First-principles data

[DFT-r2SCAN] Ag2CaLi2As2 (10-11) (space group R-3m), 3.7 Å thick: E_vac − EF = 3.45 eV
[DFT-PBEsol] Ag4Au, thin (110)-oriented layer, thickness ≈ 9 Å, indexed as {210} in the underlying cubic cell, Cu substituted for the outermost Ag (remark: doubtful): E_vac − EF = 4.50 eV
[HSEsol] PtSnNb2S8 (space group Pm), sheet, 1 layer: E_vac − EF = 6.04 eV
[DFT-r2SCAN] Ga4Ba (100) (space group I4/mmm), 11.3 Å thick: E_vac − EF = 3.54 eV